Simulation summary

* gas-phase dissociation Ru(EtCp)(CO)2⁻ → Ru(CO)2 + EtCp⁻: ωB97M-V//ωB97X-D3(BJ) (remark: not checked against measurements) E_diss at 0 K 4.20 eV
* H atom loss from gas-phase PHBr2⁻ to give PBr2⁻: ωB97M-V//ωB97X-D3(BJ) (remark: not checked against measurements) E_diss at 0 K 2.78 eV
* IrBr2⁺ formation from gaseous IrBr3⁺ by neutral loss of Br: ωB97M-V//ωB97X-D3(BJ) (remark: not checked against measurements; a ground state's spin is unsure) E_diss at 0 K 2.30 eV
* gas-phase dissociation Hdmpd⁺ → CH3C(CH)CH3⁺ (rearranged) + CH3CCH2, parent molecule: 2,4-dimethyl-1,3-pentadiene: ωB97M-V//ωB97X-D3(BJ) (remark: not checked against measurements) E_diss at 0 K 3.83 eV
* gas-phase dissociation GeH(OMe)⁺ → GeH + OCH3⁺ (rearranged): ωB97M-V//ωB97X-D3(BJ) (remark: not checked against measurements) E_diss at 0 K 2.12 eV
* gas-phase dissociation AlH(vinyl)⁻ → AlH + C2H3⁻: ωB97M-V//ωB97X-D3(BJ) (remark: not checked against measurements) E_diss at 0 K 2.62 eV
* dissociation of NHCl⁻ into NCl and H⁻ in the gas phase: ωB97M-V//ωB97X-D3(BJ) (remark: not checked against measurements) E_diss at 0 K 3.77 eV
* gas-phase dissociation TeCl(OiPr)⁺ → Te(OiPr) + Cl⁺: ωB97M-V//ωB97X-D3(BJ) (remark: not checked against measurements; the ion is at best metastable) E_diss at 0 K 7.57 eV
* gas-phase dissociation InMe2(NHMe)⁺ → InMe2⁺ + NHMe: ωB97M-V//ωB97X-D3(BJ) (remark: not checked against measurements) E_diss at 0 K 1.39 eV
* gas-phase dissociation SiCl2(SMe2)⁺ → SiCl(SMe2)⁺ + Cl: ωB97M-V//ωB97X-D3(BJ) (remark: not checked against measurements) E_diss at 0 K 2.76 eV
* Cl atom loss from gas-phase SiFClBr2⁻ to give SiFBr2⁻: ωB97M-V//ωB97X-D3(BJ) (remark: not checked against measurements) E_diss at 0 K 2.65 eV
* gas-phase dissociation Nb(NtBu)(OH)⁺ → Nb(OH) + NtBu⁺ (rearranged): ωB97M-V//ωB97X-D3(BJ) (remark: not checked against measurements) E_diss at 0 K 4.95 eV
* gas-phase fragmentation of the loose ion–neutral complex HCOCl⁻ to O⁻ + CHCl: ωB97M-V//ωB97X-D3(BJ) (remark: not checked against measurements; a ground state's spin is unsure) E_diss at 0 K 6.92 eV
* the gas-phase dissociation Se(iPr)Cl⁺ → Se(iPr)⁺ + Cl: ωB97M-V//ωB97X-D3(BJ) (remark: not checked against measurements) E_diss at 0 K 2.74 eV
* dissociation of WFCl⁻ into WF and Cl⁻ in the gas phase: ωB97M-V//ωB97X-D3(BJ) (remark: not checked against measurements; includes a large, rough spin-orbit shift; a ground state's spin is unsure) E_diss at 0 K 3.02 eV
* dissociation of rearranged CFClI2⁺ into CClI2 and F⁺ in the gas phase: ωB97M-V//ωB97X-D3(BJ) (remark: not checked against measurements) E_diss at 0 K 12.44 eV
* gas-phase NH3 elimination from W(CO)4(NH3)⁻ yielding W(CO)4⁻: ωB97M-V//ωB97X-D3(BJ) (remark: not checked against measurements) E_diss at 0 K 0.82 eV
* O atom loss from gas-phase OCH3⁻ to give CH3⁻, parent molecule: methoxy radical: ωB97M-V//ωB97X-D3(BJ) (remark: not checked against measurements) E_diss at 0 K 5.34 eV
* reaction GaCl2I⁺(g) → GaClI(g) + Cl⁺(g): ωB97M-V//ωB97X-D3(BJ) (remark: not checked against measurements) E_diss at 0 K 7.21 eV
* the gas-phase dissociation Sn(allyl)Me3⁺ → SnMe3 + allyl⁺: ωB97M-V//ωB97X-D3(BJ) (remark: not checked against measurements) E_diss at 0 K 2.76 eV
* OH⁻ + Sn(OH)3 fragmentation channel of gas-phase Sn(OH)4⁻: ωB97M-V//ωB97X-D3(BJ) (remark: not checked against measurements) E_diss at 0 K 3.09 eV
* the gas-phase dissociation Ti(OtBu)2⁺ → Ti(OtBu)⁺ (rearranged) + OtBu: ωB97M-V//ωB97X-D3(BJ) (remark: not checked against measurements) E_diss at 0 K 4.92 eV
* gas-phase dissociation MeCpH⁺ → MeCp⁺ + H, parent molecule: 1-methylcyclopentadiene: ωB97M-V//ωB97X-D3(BJ) (remark: not checked against measurements; a ground state's spin is unsure) E_diss at 0 K 3.53 eV
* the gas-phase dissociation Cu(OAc)2⁺ → Cu(OAc) + OAc⁺ (rearranged): ωB97M-V//ωB97X-D3(BJ) (remark: not checked against measurements) E_diss at 0 K 1.96 eV